{"formula": "CaNb3O6", "sg": "Immm", "case": "chlorine incorporated on the oxygen sublattice (Cl(O)) (site 3 of 3), 1/24 substitution", "xc": "r²SCAN", "substitutional energy [eV]": 4.41}
{"formula": "TaNb6Ru7", "sg": "P-1", "case": "hafnium incorporated on the niobium sublattice (Hf(Nb)) (8-fold site), 1/12 substitution", "xc": "PBEsol", "substitutional energy [eV]": -0.88}